Calculated properties

La2Mg2Zn15 (space group R-3m); DFT-r2SCAN; nearest neighbours (Zn–Zn) 2.60 Å; nearest neighbours (Mg–Mg) 2.75 Å; nearest neighbours (La–Mg) 3.19 Å
cubic La2AgSn (space group Fm-3m); DFT-r2SCAN; colour CIELAB (L*) 77; colour CIELAB (a*) -1; colour CIELAB (b*) -2; colour CIELAB (C*) 2